DFT results

When the (311) facet of RaF₂ (space group #225) (9.5-Å-thick slab) is calculated with DFT (r2SCAN), the calculated energy gap is 5.31 eV.
We ran PBEsol+D3 on a neutral Cs vacancy (V_Cs) in CsPS₃ (space group #71) (vs. pure elements, 40 atoms/cell) (remark: doubtful: it includes the strain energy of another functional's geometry) and found that its defect formation energy is 4.64 eV.
We ran DFT (r2SCAN) on Ag substituting for Sn (3-fold site) in Sn3O4 (space group P21/c) (1 in 12) (remark: doubtful: it includes the strain energy of another functional's geometry) and found that its ΔE_sub is 3.57 eV.
We ran vdW-DF-cx on a neutral Si-on-Ge antisite in Ti3TaGe2Si6 (space group C222) (24-atom cell, from the pure elements) (remark: doubtful: it includes the strain energy of another functional's geometry) and found that its defect formation energy is -0.37 eV.
When an Al dopant on a Co site (Al_Co) in CoPtO₄ (space group #109) (site fraction 1/4) is calculated with DFT (r2SCAN), the N(E) within ~0.4 eV of EF is 0.404 states/eV per atom.
When a neutral La vacancy (V_La) (next to 6 Ag and 1 Pd) in La₄PdAg₃ (space group #25) (vs. pure elements, 32 atoms/cell) is calculated with DFT (PBEsol), the defect formation energy is 2.18 eV.
When CaH4O2BrCl (space group Cm) is calculated with WC, the formation enthalpy is -1.51 eV/atom.
When MgZrO₃ (space group #161) is calculated with DFT (r2SCAN), the E_onset (α = 10 μm⁻¹) is 5.491 eV, the R(589 nm) is 11.79 %, the refractive index n (λ = 589 nm) is 2.046, the extinction coefficient κ (λ = 589 nm) is 0.000, the refractive index n (λ = 193 nm) is 2.827 and the extinction coefficient κ (λ = 193 nm) is 1.107.